monoclinic C2N4Nb4TaV (Cm), +2% uniaxial strain parallel to [100]; DFT-PBEsol; calculated electronic band gap 0.00 eV